DFT results

1. In₄AlP₂N₃ (space group Imm2): DFT (PBEsol) longitudinal sound speed in the polycrystalline material 5.475 km/s, speed of sound (shear waves, polycrystal) 2.833 km/s, Debye temperature from elastic wave velocities 361.5 K
2. W₂Ru₃PtNi₂ (space group Fmmm): DFT (PBEsol) longitudinal sound speed in the polycrystalline material 5.797 km/s, speed of sound (shear waves, polycrystal) 3.138 km/s, Debye temperature from elastic wave velocities 439.5 K